Q: What does HSE06@PBE give for Mg substituting for In in In2GeSiO7 (Cm) (16.7% Mg)?
A: The computed width of the largest electronic gap close to E<sub>F</sub> is 3.210 eV, the computed electronic gap between occupied and empty levels is 1.056 eV, the total magnetic moment per cell is 0.998 μB and the maximum site-projected spin moment is 0.180 μB.

Task: estimate the DFT-LDA result for the (11-20) surface plane of AgAu<sub>3</sub>In (P3m1, trigonal) (9.2 Å film).
Answer: WF 4.94 eV

Q: What does DFT (PBEsol) give for a slab cut parallel to the (0001) plane of Cd<sub>2</sub>P<sub>2</sub>Sr (about 15 Å thick (on the ordered crystal's own axes), with Mg for the outermost Cd)?
A: The IP is 3.86 eV.

Q: What does DFT (PBEsol) give for the (010) surface plane of NbSi<sub>4</sub>Ti (Amm2, orthorhombic) (7.0 Å film)?
A: The surface formation energy is 2.05 J/m2.

Q: What does DFT-LDA give for the (11-20) surface of Hg2AsI (R3m) (8.9 Å film)?
A: The computed band gap E<sub>g</sub> is 1.16 eV.

Q: What does HSEsol give for a two-dimensional structure of ordered In<sub>0.5</sub>Ga<sub>0.5</sub>S (P-3m1, trigonal) (2 layers)?
A: The IP is 6.79 eV.

Q: What does PBE+D3(BJ) give for AlAs<sub>4</sub>B<sub>3</sub>In<sub>4</sub>Sb<sub>4</sub> (Imm2, orthorhombic)?
A: The V/N is 24.6 Å^3/atom.

Q: What does PET-OMAD-S (machine-learned potential) give for Ti at the Nb position (site 2 of 4) in ordered NbAs<sub>0.5</sub>P<sub>0.5</sub> (P1, triclinic) (1 in 12)?
A: The substitutional energy is -0.30 eV.

Task: estimate the DFT (PBE) result for the (001) surface plane of B20 NiSi (P2<sub>1</sub>3, cubic) (4.5 Å film) (remark: doubtful: it includes the strain energy of another functional's geometry).
Answer: surface formation energy 0.92 J/m2

Task: estimate the DFT (PBE) result for the (11-20) surface of MgZnTe2 (R3m) (6.6 Å film).
Answer: electron affinity χ 3.22 eV

Q: What does DFT (PBE) give for a neutral Si vacancy (site 2 of 2) in GeSi5N8 (I-4) (28-atom cell, from the pure elements) (remark: doubtful: it includes the strain energy of another functional's geometry)?
A: The formation energy is 9.83 eV.

Q: What does MACE-MPA-0+D3(BJ) (machine-learned potential) give for the (010) surface plane of ordered Sr<sub>0.25</sub>Ca<sub>0.75</sub>O (C2/m, monoclinic) (5.2 Å film)?
A: The surface formation energy is 1.75 J/m2.

Task: estimate the vdW-DF-C09 result for a neutral H vacancy in PbHCl (P63/mmc) (24-atom cell, from the pure elements) (remark: doubtful: it includes the strain energy of another functional's geometry).
Answer: formation energy -0.15 eV

Q: What does HSE06 hybrid DFT give for GaAl2Sb3 (P3m1)?
A: The computed lowest direct band-gap energy E<sub>dir</sub> is 1.278 eV.

Q: What does HSEsol give for the (10-10) surface plane of hexagonal CdSe (14.8 Å film)?
A: The computed band gap E<sub>g</sub> is 1.93 eV.
Measurements on bulk CdSe (P63mc) find a band gap of 1.7 eV (300 K).

Q: What does SevenNet-0+D3(BJ) (machine-learned potential) give for AgCuIn<sub>2</sub>S<sub>4</sub> (Ama2, orthorhombic)?
A: The shear sound speed (polycrystalline) is 1.530 km s⁻¹ and the Debye temperature from elastic wave velocities is 182.6 K.